crystal; space group; system; theory; total magnetization of the cell [μ_B]; highest spin magnetic moment among all atomic sites [μ_B]
Tl3TiOF5; P1; Sb substituting for Ti, 1 in 4; DFT-LDA; 1; 0.515
monoclinic MoRb2O2S2; C2/c; Nb_Mo defect, 1 in 4; r²SCAN+D3(BJ); 1; 0.344